Simulation summary

BCl3 adsorbed on amorphous SiO2 with 4.1 OH per nm², coverage 0.69 per nm², intact
functional: r2SCAN+rVV10
remark: one small patch, and a learned potential made the glass; the surface is metastable, as it has a lower form
surface preparation energy (distortion to the adsorption geometry): 0.67 eV
adsorbate strain energy (distortion/interaction analysis): 1.33 eV
interaction energy of adsorbate and substrate frozen in their adsorbed geometries: -2.84 eV
non-local van der Waals contribution to the adsorption energy: -0.22 eV
zero-point vibrational energy difference upon adsorption: 0.03 eV
harmonic wavenumber of the highest-frequency adsorbate mode: 913 cm^-1